Computed values

When CaCrP₂O₇ [P1̄, #2] is calculated with r2SCAN+rVV10 (remark: not the ground state), the largest spin moment on one atom is 3.283 μB.
We ran GGA-PBEsol on a CdHgO₂(112̄0) slab [R3̄m, #166] (3.5 Å thick) and found that its electron affinity is 4.4 eV.